Calculated properties

r2SCAN run on Co6Sn5B2 in No. 189 finished: per-atom electron population of the occupied B(2p) states = 2.6, centre of gravity of the occupied B 2p states with respect to the Fermi energy = -4.62 eV
r2SCAN run on Cs2In2(Te4O10)(TeO3)2 in No. 2 finished: Pugh ratio (K/G) = 1.80, longitudinal acoustic velocity = 3.31 km/s, transverse elastic wave velocity v_t = 1.87 km/s, average speed of sound = 2.08 km/s, θ_D = 234 K, minimum phonon thermal conductivity = 0.56 W/(m K)
r2SCAN+U run on La2ZnNiO6 in R-3 finished: effective mass of electrons in the (001) plane = 1.2 mₑ, m_e*[001] = 1.0 mₑ
r2SCAN+rVV10 run on FrAgUSe3 in No. 63 finished: saturation magnetisation μ_0M_s = 0.13 T